Simulation summary

formula; symmetry; case; functional; remark; E_vac − E_CBM [eV]
ZrPt₂S₂Se₄; #8; two-dimensional crystal, 4 layers thick; optB88-vdW; doubtful; 5.05